Calculated properties

formula & system & functional & remark & result \\
\hline
aqueous-phase Si–O bond scission by HF + H₃O⁺ in the SiO₂ model cluster Si(OSiH₃)₂(OCH₃)-OSiH₃ & 3 more waters included explicitly, 1 mol dm⁻³ etchant with its components already associated, proceeds associatively & PBE0-D3(BJ)/SMD//B3LYP-D4 & this method missed its lab check & Gibbs energy of the reactant complex relative to the separated reactants (25 °C) 17.4 kJ/mol; Gibbs energy of the first transition state relative to the separated reactants (Si-F forms and 3 H transfers, 25 °C) 70.2 kJ/mol; Gibbs energy of the first intermediate relative to the separated reactants (adduct, 25 °C) 34.0 kJ/mol; Gibbs energy of the second transition state relative to the separated reactants (2 H transfers, 25 °C) 54.1 kJ/mol; Gibbs energy of the second intermediate relative to the separated reactants (adduct, 25 °C) 48.7 kJ/mol; Gibbs energy of the third transition state relative to the separated reactants (Si-O breaks, 25 °C) 49.8 kJ/mol \\
Si-O scission by HOAc (aqueous, SiO₂ modeled as the cluster Si(OSiH₃)₃-OH) & 3 additional explicit water molecules, 1 M etchant, associative mechanism & r²SCAN-D4/SMD//B3LYP-D4 & this method missed its lab check & Gibbs energy of the reactant complex relative to the separated reactants (25 °C) 11.6 kJ/mol; Gibbs energy of the first transition state relative to the separated reactants (Si-O forms and H transfer, 25 °C) 53.3 kJ/mol; Gibbs energy of the intermediate relative to the separated reactants (adduct, 25 °C) 54.5 kJ/mol; Gibbs energy of the second transition state relative to the separated reactants (Si-O breaks, 25 °C) 66.5 kJ/mol; Gibbs energy of the product complex relative to the separated reactants (25 °C) 44.7 kJ/mol \\
Si(OSiH₃)F₂–OSiH₃ + H2O (aqueous Si–O cleavage assisted by H₃PO₄, SiO₂ cluster model) & 3 additional explicit water molecules, 1 M etchant, associative mechanism & PBE0-D3(BJ)/SMD//B3LYP-D4 & this method missed its lab check & Gibbs energy of the reactant complex relative to the separated reactants (25 °C) 21.4 kJ/mol; Gibbs energy of the first transition state relative to the separated reactants (Si-O forms, 25 °C) 50.0 kJ/mol; Gibbs energy of the first intermediate relative to the separated reactants (adduct, 25 °C) 44.5 kJ/mol; Gibbs energy of the second intermediate relative to the separated reactants (adduct, 25 °C) 44.4 kJ/mol; Gibbs energy of the third intermediate relative to the separated reactants (adduct, 25 °C) 53.4 kJ/mol; Gibbs energy of the product complex relative to the separated reactants (25 °C) 31.4 kJ/mol \\
Si–N bond cleavage by HF together with H₃O⁺ in the silicon nitride cluster model Si(NH₂)(OH)₂-NHSiH₃ in aqueous solution & 3 more waters included explicitly, 1 mol dm⁻³ etchant with its components already associated, proceeds associatively & ωB97M-V/C-PCM//B3LYP-D4 & this method missed its lab check & Gibbs energy of the reactant complex relative to the separated reactants (25 °C) -22.6 kJ/mol; Gibbs energy of the first transition state relative to the separated reactants (Si-F forms, 25 °C) -17.8 kJ/mol; Gibbs energy of the first intermediate relative to the separated reactants (adduct, 25 °C) -58.0 kJ/mol; Gibbs energy of the second transition state relative to the separated reactants (H transfer, 25 °C) -49.8 kJ/mol; Gibbs energy of the second intermediate relative to the separated reactants (adduct, 25 °C) -86.2 kJ/mol; Gibbs energy of the product complex relative to the separated reactants (25 °C) -131.1 kJ/mol \\
breaking of the Ga-N bond in [Ga(OH)₃-NH₂]⁻ (a model cluster for GaN under alkaline conditions) by H₃PO₄ in aqueous solution & pathway with the entering group first bound to the metal, at 1 M etchant with 3 more explicit waters & LC-ωPBE-D3(BJ)/SMD//B3LYP-D4 & this method missed its lab check; includes the metal's uptake of water; the metal may hold too few waters & Gibbs energy of the reactant complex relative to the separated reactants (25 °C) -88.5 kJ/mol; Gibbs energy of the first transition state relative to the separated reactants (Ga-O forms, 25 °C) -75.9 kJ/mol; Gibbs energy of the intermediate relative to the separated reactants (with the bond whole and a new group other than water on the metal, 25 °C) -104.4 kJ/mol; Gibbs energy of the second transition state relative to the separated reactants (Ga-N breaks, 25 °C) -65.4 kJ/mol; Gibbs energy of the product complex relative to the separated reactants (25 °C) -101.1 kJ/mol \\
the aqueous cleavage of the Hf-O bond of Hf(OH)3-OHf(OH)3 (a cluster model of HfO2) by OH⁻ & 1 further explicit water, etchant at 1 mol/L, hydrolysis & PBE0-D3(BJ)/SMD//B3LYP-D4 & this method missed its lab check; includes the metal's uptake of water; the metal may hold too few waters; with so few waters the separated reactants lie too high, so the etchant seems too reactive; forms with a further bridge, which can be much lower, were left out & Gibbs energy of the reactant complex relative to the separated reactants (25 °C) -87.9 kJ/mol; Gibbs energy of the transition state relative to the separated reactants (Hf-O breaks, 25 °C) -39.5 kJ/mol; Gibbs energy of the product complex relative to the separated reactants (25 °C) -44.0 kJ/mol \\
oxidation of the Ge–H bond in GeF₃-H by H₂O₂ in aqueous solution & extra explicit H2O: 3, etchant: 1 mol/L, reaction type: multistep oxidation & ωB97M-V/C-PCM//B3LYP-D4 & this method missed its lab check & Gibbs energy of the reactant complex relative to the separated reactants (25 °C) 41.8 kJ/mol; Gibbs energy of the first transition state relative to the separated reactants (2 Ge-O bonds form, 25 °C) 43.8 kJ/mol; Gibbs energy of the first intermediate relative to the separated reactants (adduct, 25 °C) 7.5 kJ/mol; Gibbs energy of the second intermediate relative to the separated reactants (adduct, 25 °C) 34.3 kJ/mol; Gibbs energy of the product complex relative to the separated reactants (25 °C) -375.2 kJ/mol \\
splitting of the silicon model compound SiH₂(SiH₃)-SiH₃ at the Si-Si bond by HCl in water & 3 more waters included explicitly, 1 mol dm⁻³ etchant with its components already associated, proceeds directly with no adduct & r²SCAN-D4/SMD//B3LYP-D4 & this method missed its lab check & Gibbs energy of the reactant complex relative to the separated reactants (25 °C) 29.5 kJ/mol; Gibbs energy of the transition state relative to the separated reactants (Si-Cl forms, Si-Si breaks and H transfer, 25 °C) 133.0 kJ/mol; Gibbs energy of the product complex relative to the separated reactants (25 °C) -11.0 kJ/mol \\
aqueous reaction of the H₂PO₄⁻ ion with B(OH)₂-OSi(OH)₃ (a model cluster for borosilicate glass) that breaks the B–O bond & 3 additional explicit water molecules, 1 M etchant, associative mechanism & ωB97M-V/SMD//B3LYP-D4 & this method missed its lab check & Gibbs energy of the reactant complex relative to the separated reactants (25 °C) -3.3 kJ/mol; Gibbs energy of the first transition state relative to the separated reactants (B-O forms, 25 °C) 19.9 kJ/mol; Gibbs energy of the first intermediate relative to the separated reactants (adduct, 25 °C) 8.0 kJ/mol; Gibbs energy of the second intermediate relative to the separated reactants (adduct, 25 °C) 33.8 kJ/mol; Gibbs energy of the product complex relative to the separated reactants (25 °C) 6.7 kJ/mol \\
the aqueous cleavage of the Si-N bond of Si(NH2)2F-NHSiH3 (a cluster model of silicon nitride) by F⁻ & 3 further explicit waters, etchant at 1 mol/L, associative path & PBE0-D3(BJ)/SMD//B3LYP-D4 & this method missed its lab check & Gibbs energy of the reactant complex relative to the separated reactants (25 °C) 20.8 kJ/mol; Gibbs energy of the first transition state relative to the separated reactants (Si-O forms and H transfer, 25 °C) 73.7 kJ/mol; Gibbs energy of the first intermediate relative to the separated reactants (adduct, 25 °C) 49.0 kJ/mol; Gibbs energy of the second transition state relative to the separated reactants (2 H transfers, 25 °C) 53.2 kJ/mol; Gibbs energy of the second intermediate relative to the separated reactants (adduct, 25 °C) -2.3 kJ/mol; Gibbs energy of the third transition state relative to the separated reactants (Si-F forms, 25 °C) 71.6 kJ/mol \\
oxidation of the Ge–Ge bond in the germanium cluster model Ge(GeH₃)F₂–GeH₃ by HO₂⁻ in aqueous solution & extra explicit H2O: 3, etchant: 1 mol/L, reaction type: multistep oxidation & r²SCAN-D4/SMD//B3LYP-D4 & this method missed its lab check & Gibbs energy of the reactant complex relative to the separated reactants (25 °C) 11.5 kJ/mol; Gibbs energy of the intermediate relative to the separated reactants (adduct, 25 °C) -27.7 kJ/mol; Gibbs energy of the second transition state relative to the separated reactants (Ge-O forms, Ge-Ge breaks, O-O breaks and H transfer, 25 °C) 1.4 kJ/mol; Gibbs energy of the product complex relative to the separated reactants (25 °C) -411.7 kJ/mol \\
the aqueous cleavage of the Si-N bond of Si(OH)3-NH2 (a cluster model of silicon nitride) by two HF & 3 further explicit waters, etchant at 1 mol/L, its parts already together, associative path & r²SCAN-D4/SMD//B3LYP-D4 & this method missed its lab check & Gibbs energy of the reactant complex relative to the separated reactants (25 °C) -16.3 kJ/mol; Gibbs energy of the first transition state relative to the separated reactants (Si-F forms and H transfer, 25 °C) -10.7 kJ/mol; Gibbs energy of the intermediate relative to the separated reactants (adduct, 25 °C) -49.2 kJ/mol; Gibbs energy of the second transition state relative to the separated reactants (Si-N breaks, 25 °C) -33.2 kJ/mol; Gibbs energy of the product complex relative to the separated reactants (25 °C) -85.9 kJ/mol \\
the aqueous oxidation of the Ga-As bond of Ga(OH)2(H2O)-AsH2 (a cluster model of GaAs) by H2O2 & 3 further explicit waters, etchant at 1 mol/L, multistep oxidation & r²SCAN-D4/SMD//B3LYP-D4 & this method missed its lab check; includes the metal's uptake of water; the metal may hold too few waters & Gibbs energy of the reactant complex relative to the separated reactants (25 °C) -16.0 kJ/mol; Gibbs energy of the first transition state relative to the separated reactants (As-O forms, O-O breaks and 2 H transfers, 25 °C) 47.5 kJ/mol; Gibbs energy of the first intermediate relative to the separated reactants (with the bond whole and no new group other than water on the metal after the oxidant has split, 25 °C) -263.1 kJ/mol; Gibbs energy of the second transition state relative to the separated reactants (2 H transfers, 25 °C) -267.1 kJ/mol; Gibbs energy of the second intermediate relative to the separated reactants (with the bond whole and no new group other than water on the metal after the oxidant has split, 25 °C) -279.9 kJ/mol; Gibbs energy of the third transition state relative to the separated reactants (Ga-O forms and Ga-As breaks, 25 °C) -256.6 kJ/mol \\
bond-breaking attack of HF with HOAc on the Si–Si bond of the Si model cluster SiH₂(SiH₃)-SiH₃ in water & 3 more waters included explicitly, 1 mol dm⁻³ etchant with its components already associated, proceeds associatively & PBE0-D3(BJ)/SMD//B3LYP-D4 & this method missed its lab check & Gibbs energy of the reactant complex relative to the separated reactants (25 °C) 35.2 kJ/mol; Gibbs energy of the intermediate relative to the separated reactants (adduct, 25 °C) 83.9 kJ/mol; Gibbs energy of the second transition state relative to the separated reactants (Si-Si breaks and H transfer, 25 °C) 108.6 kJ/mol; Gibbs energy of the product complex relative to the separated reactants (25 °C) -26.9 kJ/mol \\
Si(OSiH₃)(SiH₃)₂-H + HF(aq) (Si–H cleavage, Si native oxide cluster model) & 3 additional explicit water molecules, 1 M etchant, associative mechanism & ωB97M-V/C-PCM//B3LYP-D4 & this method missed its lab check & Gibbs energy of the reactant complex relative to the separated reactants (25 °C) 35.8 kJ/mol; Gibbs energy of the first transition state relative to the separated reactants (Si-F forms and 2 H transfers, 25 °C) 62.4 kJ/mol; Gibbs energy of the intermediate relative to the separated reactants (adduct, 25 °C) 55.8 kJ/mol; Gibbs energy of the second transition state relative to the separated reactants (Si-H breaks and H transfer, 25 °C) 81.7 kJ/mol; Gibbs energy of the product complex relative to the separated reactants (25 °C) -58.5 kJ/mol \\
the aqueous cleavage of the Ge-Si bond of GeF3-SiH3 (a cluster model of SiGe) by F⁻ & 3 further explicit waters, etchant at 1 mol/L, associative path & DLPNO-CCSD(T)/CBS//B3LYP-D4 plus ωB97M-V/SMD solvation & this method missed its lab check & Gibbs energy of the reactant complex relative to the separated reactants (25 °C) 42.9 kJ/mol; Gibbs energy of the first intermediate relative to the separated reactants (adduct, 25 °C) -4.3 kJ/mol; Gibbs energy of the second transition state relative to the separated reactants (Ge-O forms, 25 °C) 13.3 kJ/mol; Gibbs energy of the second intermediate relative to the separated reactants (adduct, 25 °C) 17.8 kJ/mol; Gibbs energy of the third transition state relative to the separated reactants (Ge-Si breaks and 2 H transfers, 25 °C) 172.9 kJ/mol; Gibbs energy of the product complex relative to the separated reactants (25 °C) -26.3 kJ/mol \\
the aqueous cleavage of the In-O bond of In(OH)2(H2O)-OIn(OH)2(H2O) (a cluster model of In2O3) by NH2OH (by its O) & 3 further explicit waters, etchant at 1 mol/L, a path on which the metal first binds the new group & r²SCAN-D4/SMD//B3LYP-D4 & this method missed its lab check; includes the metal's uptake of water; the metal may hold too few waters; forms with a further bridge, which can be much lower, were left out & Gibbs energy of the reactant complex relative to the separated reactants (25 °C) -36.0 kJ/mol; Gibbs energy of the first transition state relative to the separated reactants (In-O forms, 25 °C) -19.6 kJ/mol; Gibbs energy of the first intermediate relative to the separated reactants (with the bond whole and a new group other than water on the metal, 25 °C) -49.5 kJ/mol; Gibbs energy of the second intermediate relative to the separated reactants (with the bond whole and a new group other than water on the metal, 25 °C) -54.2 kJ/mol; Gibbs energy of the third transition state relative to the separated reactants (In-O breaks, 25 °C) -23.1 kJ/mol; Gibbs energy of the product complex relative to the separated reactants (25 °C) -28.3 kJ/mol \\
the aqueous cleavage of the Si-Ge bond of Si(GeH3)2(OH)-GeH3 (a cluster model of SiGe) by F⁻ & 3 further explicit waters, etchant at 1 mol/L, associative path & ωB97M-V/SMD//B3LYP-D4 & this method missed its lab check & Gibbs energy of the reactant complex relative to the separated reactants (25 °C) 20.7 kJ/mol; Gibbs energy of the first transition state relative to the separated reactants (Si-F forms, 25 °C) 43.9 kJ/mol; Gibbs energy of the first intermediate relative to the separated reactants (adduct, 25 °C) 31.1 kJ/mol; Gibbs energy of the second intermediate relative to the separated reactants (with the bond broken and a new group on the center, 25 °C) 38.8 kJ/mol; Gibbs energy of the third transition state relative to the separated reactants (H transfer, 25 °C) 41.8 kJ/mol; Gibbs energy of the product complex relative to the separated reactants (25 °C) -41.1 kJ/mol \\
aqueous cleavage of the Si-Si bond of Si(BH3⁻)(SiH3)(OH)-SiH3 (a cluster model of silicon with boron) by HF2⁻ & 3 extra explicit H2O, [etchant] = 1 M, direct route, no adduct & LC-ωPBE-D3(BJ)/SMD//B3LYP-D4 & this method missed its lab check; continuum solvation is poor at so high a charge & Gibbs energy of the reactant complex relative to the separated reactants (25 °C) 25.6 kJ/mol; Gibbs energy of the first transition state relative to the separated reactants (Si-F forms and Si-Si breaks, 25 °C) 108.9 kJ/mol; Gibbs energy of the intermediate relative to the separated reactants (with the bond broken and a new group on the center, 25 °C) 79.8 kJ/mol; Gibbs energy of the second transition state relative to the separated reactants (3 H transfers, 25 °C) 79.8 kJ/mol; Gibbs energy of the product complex relative to the separated reactants (25 °C) -60.9 kJ/mol \\
the aqueous oxidation of the Ge-H bond of Ge(OH)3-H by HO2⁻ & 3 further explicit waters, etchant at 1 mol/L, multistep oxidation & r²SCAN-D4/SMD//B3LYP-D4 & this method missed its lab check & Gibbs energy of the reactant complex relative to the separated reactants (25 °C) -9.3 kJ/mol; Gibbs energy of the first transition state relative to the separated reactants (Ge-O forms, 25 °C) 12.7 kJ/mol; Gibbs energy of the intermediate relative to the separated reactants (adduct, 25 °C) -7.5 kJ/mol; Gibbs energy of the second transition state relative to the separated reactants (H-O forms, Ge-H breaks and O-O breaks, 25 °C) 42.6 kJ/mol; Gibbs energy of the product complex relative to the separated reactants (25 °C) -378.5 kJ/mol \\
aqueous germanium–hydrogen bond oxidation in the Ge(SiH₃)(OH)₂–H cluster model of SiGe with H₂O₂ as the oxidant & single-step oxidation in 1 M etchant, 3 extra water molecules treated explicitly & ωB97M-V/C-PCM//B3LYP-D4 & this method missed its lab check & Gibbs energy of the reactant complex relative to the separated reactants (25 °C) 15.6 kJ/mol; Gibbs energy of the product complex relative to the separated reactants (25 °C) -368.7 kJ/mol \\
aqueous reaction of HF₂⁻ with [B(OH)F₂-OSiH₃]⁻ (a cluster representing borosilicate glass) that breaks the B–O bond & microsolvated by 3 additional H2O, c(etchant) = 1 mol/L, dissociative path & ωB97M-V/SMD//B3LYP-D4 & this method missed its lab check; continuum solvation is poor at so high a charge & Gibbs energy of the reactant complex relative to the separated reactants (25 °C) 21.8 kJ/mol; Gibbs energy of the intermediate relative to the separated reactants (with the bond broken and nothing in its place, 25 °C) 85.2 kJ/mol; Gibbs energy of the product complex relative to the separated reactants (25 °C) 10.0 kJ/mol \\
reaction in water of the OH⁻ anion with the silicon nitride model compound Si(NHSiH₃)(OH)₂-NHSiH₃ to break the Si–N bond & 3 additional explicit water molecules, 1 M etchant, associative mechanism & r²SCAN-D4/SMD//B3LYP-D4 & this method missed its lab check & Gibbs energy of the reactant complex relative to the separated reactants (25 °C) -17.4 kJ/mol; Gibbs energy of the first transition state relative to the separated reactants (Si-O forms, 25 °C) 47.4 kJ/mol; Gibbs energy of the first intermediate relative to the separated reactants (adduct, 25 °C) 15.7 kJ/mol; Gibbs energy of the second transition state relative to the separated reactants (H transfer, 25 °C) 37.6 kJ/mol; Gibbs energy of the second intermediate relative to the separated reactants (adduct, 25 °C) 29.3 kJ/mol; Gibbs energy of the third transition state relative to the separated reactants (Si-N breaks and H transfer, 25 °C) 29.8 kJ/mol \\
the aqueous cleavage of the Si-H bond of Si-H on the dimer of a nine-atom cage cut from Si(100) and capped with H (a cluster model of silicon) by OH⁻ & 3 further explicit waters, etchant at 1 mol/L, associative path & PBE0-D3(BJ)/SMD//B3LYP-D4 & this method missed its lab check & Gibbs energy of the reactant complex relative to the separated reactants (25 °C) 30.6 kJ/mol; Gibbs energy of the first transition state relative to the separated reactants (Si-O forms, 25 °C) 55.6 kJ/mol; Gibbs energy of the first intermediate relative to the separated reactants (adduct, 25 °C) 33.7 kJ/mol; Gibbs energy of the second transition state relative to the separated reactants (Si-H breaks, 25 °C) 70.4 kJ/mol; Gibbs energy of the second intermediate relative to the separated reactants (with the bond broken and a new group on the center, 25 °C) 57.4 kJ/mol; Gibbs energy of the product complex relative to the separated reactants (25 °C) -51.6 kJ/mol \\